Calculated properties

amorphous phase of InGaZnO4 (3 K/ps quench), O atom (bonded to 1 In and 2 Zn; 3.78 Å from the defect) at interstitial H (charge -1; as a hydroxyl; nearest metals Ga at 2.4 Å, In at 2.7 Å, Ga at 2.7 Å, In at 2.9 Å and Ga at 3.2 Å)
functional: r2SCAN
remark: not checked against measurements; a learned potential made the glass; it may ionize in a larger cell; metals trap two of the electrons, and in HSE06 such forms are almost never as stable as charge +1; without the cell's charged background, about 0.2 eV higher per unit of positive charge; with the core hole its sign may differ
O 1s XPS binding energy shift (initial-state approximation) referenced to the mean of all O sites in the defect-free film: -0.58 eV
initial-state oxygen 1s core-electron binding energy minus that of the same atom without the defect: -0.31 eV